Simulation summary

r2SCAN predicts that the 197Au Mössbauer spectrum of B2 AuYb has a quadrupole splitting (Au) of 0.00 mm/s.
r2SCAN predicts that the 197Au Mössbauer spectrum of AuCa6RhSr2 (Fm-3m) has a quadrupole splitting (Au) of 0.00 mm/s.
r2SCAN gives the 197Au Mössbauer spectrum of AuGa12La4 (Im-3m) a quadrupole splitting (Au) of 0.00 mm/s.
r2SCAN gives the 197Au Mössbauer spectrum of AuPdPtZn (F-43m) a quadrupole splitting (Au) of 0.00 mm/s.
r2SCAN gives the 197Au Mössbauer spectrum of La4AuIn12 (Im-3m) a quadrupole splitting (Au) of 0.00 mm/s.
r2SCAN gives the 197Au Mössbauer spectrum of ZrNiAuIn (F-43m) a quadrupole splitting (Au) of 0.00 mm/s.
r2SCAN predicts that the 197Au Mössbauer spectrum of L12 Ag3Au has a quadrupole splitting (Au) of 0.00 mm/s.
r2SCAN predicts that the 197Au Mössbauer spectrum of Ag2AuMg (F-43m) has a quadrupole splitting (Au) of 0.00 mm/s.
r2SCAN gives the 197Au Mössbauer spectrum of AuRh2Se4 (Fd-3m) a quadrupole splitting (Au) of 0.00 mm/s.
r2SCAN predicts that the 197Au Mössbauer spectrum of AuCr4Se8 (F-43m) has a quadrupole splitting (Au) of 0.00 mm/s.
r2SCAN+rVV10 predicts that the 197Au Mössbauer spectrum of BaSrAuBi (F-43m) has a quadrupole splitting (Au) of 0.00 mm/s.
r2SCAN gives the 197Au Mössbauer spectrum of AuInSn (F-43m) a quadrupole splitting (Au) of 0.00 mm/s.